dimanganese boride (space group I4/mcm) by HSE06 -> mean density of states in a window of roughly ±0.4 eV centred on EF 0.532 states/eV per atom
Ca3MgO4 (space group Cmmm), Se_{O} center (next to 5 Ca and 1 Mg), 1 in 16 by GW (G0W0 from PBEsol) -> theoretical widest gap in the density of states around EF 4.954 eV, theoretical highest occupied to lowest unoccupied eigenvalue gap 4.954 eV
zinc(II) selenide(11-20) surface (space group R3m), 4.0 Å film by LDA -> theoretical electronic band gap 3.04 eV [experiment: bulk ZnSe (F-43m): band gap 2.8 eV (bulk)]
Pb8Te7Se (space group Fmm2) by r²SCAN -> formation energy -0.48 eV/atom
barium titanium oxide(010) surface (space group C2/c), 10.8 Å film by r²SCAN -> CBM depth below vacuum 1.45 eV [experiment: BaTiO3 (P4mm): electron affinity 3.82 eV]
FeNiGa2 (space group P4/mmm), Ru substituting for Fe, 1 in 8 by PBEsol (remark: doubtful: the cells may be in different spin or electronic states, so their differences needn't come from the stated change) -> energy of substitution -0.53 eV
CaAgZnSi2 (space group I-4m2), Cd_{Ag} center, 1 in 5 by optB86b-vdW (remark: doubtful: it includes the strain energy of another functional's geometry) -> energy of substitution 0.49 eV
YPd5Ga (space group P4/mmm) by BLYP -> mean density of states in a window of roughly ±0.4 eV centred on EF 0.391 states/eV per atom
LaPtAs, (110)-oriented film, about 7 Å thick (on the ordered crystal's own axes), with Gd for the outermost La by r²SCAN -> net magnetic moment μ 0.94 μB/atom
Sc2MoGa5 (space group I4mm), Vac_{Mo}^{×} center, 32-atom cell, from the pure elements by r2SCAN+SOC (remark: doubtful: it includes the strain energy of another functional's geometry) -> defect formation energy 0.90 eV
Zr3TiN4 (space group Cmmm), neutral N vacancy (next to 2 Ti and 4 Zr), 32-atom cell, from the pure elements by PET-OMat-S (machine-learned potential) -> defect formation energy 2.97 eV
In5Sn2(001) surface (space group C2/m), 14.7 Å film by PBEsol (remark: doubtful) -> mean density of states in a window of roughly ±0.2 eV centred on EF 0.500 states/eV per atom
RhPt4, (110)-oriented film, about 9 Å thick ({210} on the underlying cubic axes) by PBEsol+DMFT -> max. long-lived d moment (PM state) 0.250 μ_B, maximum equal-time d-shell moment 1.306 μ_B, ratio of the quasiparticle effective mass to the band mass 1.088
Co4PtNi4 (space group I4/mmm), neutral Ni vacancy, 27-atom cell by r²SCAN -> average outward displacement of the defect's nearest neighbors -0.010 Å, largest displacement magnitude among host-lattice atoms 0.065 Å
BaSrBiSbO6 (space group R3) by r²SCAN -> a-axis length 6.050 Å, c 14.47 Å
Pt5NiAl9 (space group P3m1), neutral Al vacancy (site 8 of 9), 45-atom cell by EV93 -> mean density of states in a window of roughly ±0.4 eV centred on EF 0.262 states/eV per atom